* Pd$_4$Cu$_3$Ga$_2$ intermetallic (P$\bar{3}$m1, No. 164): r2SCAN unscreened plasma energy of free electrons 5.99 eV, least unscreened plasma energy over polarisations 3.99 eV, lowest plasmon 12.90 eV, plasmonic quality −ε1/ε2 at 633 nm 0.83, sunlight absorbed by an opaque piece 31 %, daylight through a 10 nm film 36 %